A surface Hf atom (bonded to 5 O, and to F of the adsorbate; 0.9 Å below the adsorbate-free surface's top heavy atom) beside intact adsorbed WF6 on bare, unpassivated (001) surface of the monoclinic polymorph of HfO2 (surface concentration Γ = 0.95 nm⁻²) was studied in HSE06 ΔSCF on r2SCAN+rVV10 geometries (remark: its lab check passed, but had no case like this; the surface is metastable, as it has a lower form; its calibration, in a metal, may not carry over; at best metastable, as a reacted form is lower; a bond of the surface opens; less sure for a transition metal in a compound), where its Hf 4f7/2 core-level binding energy (CLBE, from the surface's pre-adsorption vacuum level, aligned to one measured peak) equals 22.25 eV.
InAlP2 (P-4m2) with C on 6.25% of the In sites (6.8×10²⁰ cm⁻³) (ordered alloy, periodic array of neutral dopants, at the undoped r2SCAN lattice, site symmetry m, no spin-orbit coupling) was studied in r²SCAN (remark: not checked against measurements; another form is close in energy, and other methods may prefer it), where its shift upon doping of the lowest component of the split minority-spin CBM equals -0.497 eV, its spectral wt. (lowest CB-edge sublevel, minority spin) equals 11 %, its shift due to doping of the second-lowest minority-spin level arising from the splitting of the conduction band minimum (CBM) equals 0.049 eV, its spectral weight of the 2nd-lowest sublevel of the split CB edge for minority spin equals 52 %, its minority-spin ΔE_CB of the third-lowest split conduction band edge level on doping equals 0.220 eV and its minority-spin spectral weight of the third-lowest split conduction-band-edge level equals 17 %.
The band of the antisymmetric Mo-O stretch of O bonded to Cu and Mo (one mode per cell) at the reacting site after the step MoO2Cl2 → MoO2Cl* + Cl* on bare copper (111) substrate (cell area 0.9 nm²) was studied in GGA-PBEsol (remark: such values missed their lab check in r2SCAN+rVV10; the product may have lower forms), where its harmonic vibrational frequency equals 836 cm-1.
The reaction S(g) → S(surface) on S-covered ZrN(100) at a coverage of 9.5 S atoms/nm², starting from the clean surface (0.84 nm² surface cell) was studied in r2SCAN+rVV10 (remark: not checked against measurements; a rebuilt layer, which a real surface needn't reach; the slab may be too thin), where its avg. reaction energy, zero to current coverage equals -4.84 eV.